First-principles data

compound  space group  method  non-4f contribution to the total magnetic moment [μB per formula unit]  μ₀M (excl. 4f moments) [T]  P(EF) in % without 4f magnetic moments
TbMn6Sn6  P6/mmm  r2SCAN meta-GGA  20.90  0.95  -34